Simulation summary

Q: What does r2SCAN meta-GGA give for Na2MnF6 (P-31m) (opposite spins on successive (11-20) layers)?
A: The volumetric mass density is 3.238 g/cm³ and the nearest-neighbor distance averaged over all atoms is 1.917 Å.

Q: What does r²SCAN+D3(BJ) give for C14H16P2S6 (P-1) (at 4 GPa)?
A: The volumetric mass density is 1.970 g/cm³, the nearest-neighbor distance averaged over all atoms is 1.284 Å and the avg. 1NN shell distance (P site) is 1.400 Å.